Computed values

(101)-oriented alpha-cristobalite SiO₂ with 4.9 Q3 Si-OH surface sites per nm², band of the rock of CH3 bonded to Si (mixed with the antisymmetric Si-C stretch of CH3 bonded to Si; the 2nd highest in wavenumber of 3 such; 2 modes per cell) at the reacting site before the step O-SiMe3* + AlMe3 → O-AlMe2* + SiMe4 (earlier: SiMe3(NMe2) binds at O-H and loses NMe2 as HNMe2), 1.6 nm² per periodic cell
functional: PBEsol
remark: such values missed their lab check in r2SCAN+rVV10
harmonic wavenumber (intensity-weighted mean): 740 cm-1